r2SCAN+rVV10 gives initially bare Ru(10-10), after adsorbing 4.4 Br per nm² (0.92 nm² cell) (remark: from a provisional projection; r2SCAN+rVV10's magnetism here may be an artefact) a mean Br-Ru ICOHP (added Br bonded to 2 Ru) of -2.35 eV and a mean Br-Ru bond order ICOBI (added Br bonded to 2 Ru) of 0.39.